According to DFT-LDA, a neutral missing aluminum atom in AlAsGa<sub>2</sub>Sb<sub>2</sub> in No. 156 (vs. pure elements, 24 atoms/cell) (remark: doubtful: it includes the strain energy of another functional's geometry) has a formation energy of 2.4 eV.